DFT results

SevenNet-l3i5 (machine-learned potential) run on InGa2SbAs2 (P3m1, trigonal) finished: formation energy from the elements = -0.22 eV per atom
PET-OMat-S (machine-learned potential) run on Pt2Ru2GeSi3 (Pm, monoclinic) finished: formation energy from the elements = -0.57 eV per atom
PET-OMat-S (machine-learned potential) run on CuGeSb2S5 (P3m1, trigonal) (remark: doubtful: it includes the strain energy of another functional's geometry) finished: formation energy from the elements = -0.17 eV per atom
r2SCAN run on AgCo2Ni (Pmm2) (remark: doubtful: it includes the strain energy of another functional's geometry) finished: formation energy from the elements = 0.31 eV per atom